| formula | symmetry | system | theory | result |
|---|---|---|---|---|
| tetragonal TaPd9Sb2 | P4/mmm | - | MS-B86bl | density of states within about 0.4 eV of the Fermi level 0.517 states/eV per atom |
| K2NbRuO6 | Fm-3m | - | mBEEF | density of states within about 0.4 eV of the Fermi level 0.505 states/eV per atom |
| hexagonal CaLa3Te4 | P63/mmc | - | PBEsol | density of states within about 0.4 eV of the Fermi level 0.596 states/eV per atom |
| cubic ZrBi | P213 | - | r²SCAN+rVV10+SOC | density of states within about 0.4 eV of the Fermi level 0.470 states/eV per atom |
| orthorhombic Zr3B4 | Immm | neutral carbon in an interstitial position, 35-atom simulation cell | HSE03 | density of states within about 0.4 eV of the Fermi level 0.274 states/eV per atom |
| tetragonal SrCo2C2 | I4/mmm | cobalt-site nickel, 1 out of 10 | mBEEF | density of states within about 0.4 eV of the Fermi level 0.278 states/eV per atom |
| triclinic Sc6P2S3O | P-1 | neutral vacant scandium site (next to 3 P and 3 S), 36-atom simulation cell | HSE06 | density of states within about 0.4 eV of the Fermi level 0.293 states/eV per atom |
| alpha-Ti3AlC2 | - | carbon-site germanium, 1 out of 16 | mBEEF | density of states within about 0.4 eV of the Fermi level 0.315 states/eV per atom |
| tetragonal Sr4SbP2 | I-42d | antimony-site indium, 1 out of 4 | r2SCAN | density of states within about 0.4 eV of the Fermi level 0.305 states/eV per atom |
| TaW3S2Se6 | Pmm2 | - | r2SCAN | density of states within about 0.4 eV of the Fermi level 0.302 states/eV per atom |
| TaW2N3 | P3m1 | neutral N vacancy (site 4 of 6), 48-atom cell | OFR2 | density of states within about 0.4 eV of the Fermi level 0.550 states/eV per atom |
| orthorhombic Pd3S | Cmcm | sulfur-site phosphorus, 12.5% P doping | HSEsol | density of states within about 0.4 eV of the Fermi level 0.299 states/eV per atom |
| tetragonal La3Al2 | P4/mbm | aluminum-site gallium, 25% Ga doping | HSE06 | density of states within about 0.4 eV of the Fermi level 0.877 states/eV per atom |
| tetragonal Sc2HfZr4Ti | P4/mmm | neutral oxygen in an interstitial position, 32-atom simulation cell | r2SCAN | density of states within about 0.4 eV of the Fermi level 1.271 states/eV per atom |
| cubic Cr2GaSe4 | Fd-3m | - | vdW-DF2 | density of states within about 0.4 eV of the Fermi level 0.409 states/eV per atom; spin polarisation near the Fermi level 10.16 %; largest spin moment on one atom 2.999 μB |
| MoRh2Co | I4/mmm | - | r2SCAN | density of states within about 0.4 eV of the Fermi level 0.670 states/eV per atom; spin polarisation near the Fermi level -16.10 %; largest spin moment on one atom 1.861 μB |
| orthorhombic Ca2CuO3 | Immm | copper-site lithium, 1 out of 5 | vdW-DF3-opt1 | density of states within about 0.4 eV of the Fermi level 0.117 states/eV per atom |
| orthorhombic Zr2CoPd3Ge3 | Amm2 | - | HSE12s | density of states within about 0.4 eV of the Fermi level 0.454 states/eV per atom |
| rhombohedral In2Ga2STe3 | R3m | - | LDA | density of states within about 0.4 eV of the Fermi level 0.384 states/eV per atom |
| BaOsO3 | Pm-3m | - | r2SCAN | density of states within about 0.4 eV of the Fermi level 0.342 states/eV per atom; spin polarisation near the Fermi level -27.22 %; largest spin moment on one atom 1.014 μB |
| Mo2Re2S7Se | Pm | neutral Mo vacancy (next to 5 S and 1 Se), 24-atom cell | BEEF-vdW | density of states within about 0.4 eV of the Fermi level 0.503 states/eV per atom |
| tetragonal RhNi3Al4 | P4/mmm | nickel-site copper (site 1 of 2), 1 out of 12 | HSE06 | density of states within about 0.4 eV of the Fermi level 0.344 states/eV per atom |
| Mg2Pt5P2 | P4/mmm | - | PBEsol | density of states within about 0.4 eV of the Fermi level 0.261 states/eV per atom; shear modulus (Hill average) 57.30 GPa; Young's modulus (Hill average) 155.6 GPa; elastic constant C11 255.7 GPa; elastic constant C12 110.5 GPa; elastic constant C13 159.5 GPa |
| hexagonal HfIr6Si4 | P-6m2 | neutral antisite hafnium on the iridium sublattice (11-fold site), 33-atom simulation cell | HSE06 | density of states within about 0.4 eV of the Fermi level 0.246 states/eV per atom |
| trigonal TaPt2S2Se4 | P3m1 | neutral antisite tantalum on the platinum sublattice (next to 3 S and 3 Se), 36-atom simulation cell | HSE06+D3(BJ) | density of states within about 0.4 eV of the Fermi level 0.290 states/eV per atom |
| tetragonal CaAg2Si2 | I4/mmm | neutral vacant calcium site, 25-atom simulation cell | HSE06 | density of states within about 0.4 eV of the Fermi level 0.304 states/eV per atom |
| AgPd5Al | P1 | - | r2SCAN | density of states within about 0.4 eV of the Fermi level 0.617 states/eV per atom; energy of mixing from Ag6Al and Pd6Al in the R-3 structure -33.08 meV/atom |
| orthorhombic Ba2PtPd3Ga4 | C222 | palladium-site silver (5-fold site), 1 out of 9 | PBEsol | density of states within about 0.4 eV of the Fermi level 0.528 states/eV per atom |
| rhombohedral HfZr2Ti5N8 | R3m | nitrogen-site oxygen (site 6 of 8), 4.17% O doping | OFR2 | density of states within about 0.4 eV of the Fermi level 0.399 states/eV per atom |
| LaPdZnGe2 | I-4m2 | neutral Ge vacancy, 25-atom cell | rev-vdW-DF2 | density of states within about 0.4 eV of the Fermi level 0.378 states/eV per atom |
| hexagonal ScAl2B6 | P6/mmm | - | HSE12s | density of states within about 0.4 eV of the Fermi level 0.137 states/eV per atom |
| CaPt4Ag | F-43m | neutral Ag-on-Pt antisite, 24-atom cell | r2SCAN | density of states within about 0.4 eV of the Fermi level 0.521 states/eV per atom |